Computed values

According to HSE06-D3(BJ)//r2SCAN+rVV10 with a ωB97M-V cluster correction, the reaction O-H* + SnMe(NMe2)3 → O-Sn(NMe2)3* + CH4 (first ligand exchange) on α-cristobalite SiO₂(101) with a single-silanol density of 4.9 nm⁻² (cell area 1.63 nm²) (remark: not checked against measurements) has an E_ads before reaction (negative = bound) of -1.34 eV, a reaction energy with reactants and products at infinite separation of -1.71 eV, a relative energy of the adsorbed product state before desorption (separated reactants = 0) of -1.86 eV and a ΔE for desorption of the volatile product of 0.15 eV.

According to HSE06-D3(BJ)//r2SCAN+rVV10 with a ωB97M-V cluster correction, the etch step (*Ge)(*GeH)GeCl2 + HCl(g) → (*Ge)GeCl3 + *GeH2 (HCl breaking the Ge-Ge chain bond; once the site has reacted with 1 HCl) on slab of Ge(110) whose top-layer atoms are each capped with one H (cell area 1.36 nm²) (remark: not checked against measurements) has an E_ads of the reactant (negative if bound) of -0.27 eV.

At the HSE06-D3(BJ)//r2SCAN+rVV10 level, the etch step (*Si)(*SiH)2Si• + CH3F(g) → (*Si)(*SiH)2SiF + CH3(g) (the dangling bond taking F from CH3F) on Si(110), with one H on each top Si atom (1.25 nm² cell) (remark: not checked against measurements) shows an E_ads of the reactant (negative if bound) of -0.16 eV, a ΔE_rxn with reactants and products at infinite separation of -0.78 eV, a relative energy of the adsorbed product state (separated reactants = 0) of -0.92 eV and an energy required to desorb the volatile reaction product of 0.13 eV.

According to rev-vdW-DF2//r2SCAN+rVV10, the ligand transfer F* + SiCl(CH3)3 → Cl* + SiF(CH3)3, which hands Cl to a top Si atom (originally bonded to 3 N and 1 F) on β-phase Si₃N₄(0001) with surface densities of 6.0 nm⁻² for fluorine and 6.0 nm⁻² for NH (1.50 nm² supercell) (remark: not checked against measurements) has a reactant adsorption energy before reaction (negative means binding) of -0.39 eV, a ΔE (separated reactants → separated products) of 0.23 eV, a reaction energy with products still adsorbed, relative to the separated reactants of -0.26 eV and a desorption energy of the gaseous reaction product of 0.49 eV.

At the rev-vdW-DF2//r2SCAN+rVV10 level, the reaction BCl3 → BCl2* + Cl* (dissociative adsorption) on clean α-Al₂O₃(0001) surface (1.37 nm² supercell) (remark: not checked against measurements) shows a reactant adsorption energy (negative if bound) of -1.94 eV.

According to HSE06-D3(BJ)//r2SCAN+rVV10, the reaction Te(C2H5)2(g) → TeC2H5* + C2H5* (dissociative adsorption; TeC2H5 goes to the Ga atom and C2H5 to the P atom) at two bonded surface atoms (bare Ga and bare P) on clean (110) GaP (cell area 1.25 nm²) (remark: not checked against measurements) has an E_ads before reaction (negative = bound) of -1.72 eV and a reaction energy relative to the separated reactants of -2.22 eV.

According to r2SCAN+rVV10, the reaction N-Ti(NEtMe)3* + NH3 → N-Ti(NH2)(NEtMe)2* + HNEtMe (co-reactant's ligand exchange; following N-H* + Ti(NEtMe)4 → N-Ti(NEtMe)3* + HNEtMe; the grafted Ti is bonded to one N of the surface) on TiN(111), with a full layer of NH in the places of the next N (0.93 nm² supercell) (remark: not checked against measurements) has a reactant adsorption energy (negative if bound) of -0.36 eV, an energy of the separated products relative to the separated reactants of 0.14 eV, an energy change from separated reactants to products still adsorbed on the surface of -0.33 eV and an energy cost of desorbing the gaseous product from the surface of 0.47 eV.